Within GGA-PBEsol, ScSeS (space group P-1) is found to have a directional harmonic mean hole mass ⟨1/m$_h$*⟩⁻¹ of 0.230 m0, a Voigt–Reuss–Hill shear modulus of 33.97 GPa, a polycrystalline Young's modulus (Hill) of 85.71 GPa, a VRH Poisson's ratio of 0.261 and an aggregate compressional wave velocity V$_P$ of 4.987 km/s.